First-principles data

SrCu3Ge4O12 (Im-3, No. 204), lattice fixed to that of SrCu3Sn4O12 by B3PW91 => net magnetic moment 0.15 μB/atom
USbBi (P4/nmm, No. 129), +3.6% (001) biaxial strain by SCAN+rVV10 => net magnetic moment 0.00 μB/atom
V2Pd2GeSi (Pmc21, No. 26) by HSEsol => net magnetic moment 0.70 μB/atom
FePd8 (I4/mmm), on the lattice of FeAu8 by r²SCAN => net magnetic moment 0.71 μB/atom
Ho2CN2O2 (P-3m1, No. 164), at 5 GPa by TASK => net magnetic moment 1.14 μB/atom
CoGaGe (P4/nmm, No. 129), -1.2% (001) biaxial strain by DFT-LDA (remark: doubtful: the smearing may have much effect on the result) => net magnetic moment 0.00 μB/atom
Fe4IrAl5 (P4/mmm, No. 123), +1.6% (001) biaxial strain by MGGAC => net magnetic moment 0.78 μB/atom
Fe3AlN4 (R3m, No. 160), (0001)-plane biaxial strain: +2.4%, cell clamped out of plane by GGA-PBEsol (remark: doubtful) => net magnetic moment 0.04 μB/atom
CsKRhF6 (P3m1, No. 156), shear strain of +3% between the [0001] and [1-100] directions by GGA-PBEsol => net magnetic moment 0.11 μB/atom
Fe7Pt2Co5 (P4/mmm), at 12 GPa by GGA-PBEsol => net magnetic moment 1.97 μB/atom
Fe3Ge2 (R-3m), spins up-up-down by PBEsol+SOC (remark: doubtful) => net magnetic moment 0.20 μB/atom; vs measured: Fe1.5Ge (alloy, Ni2In type, P63/mmc): saturation moment per atom 0.84 μB
MnGe4S5 (I4, No. 79), magnetic moments reversed on every other (110) plane by HSE => net magnetic moment 0.00 μB/atom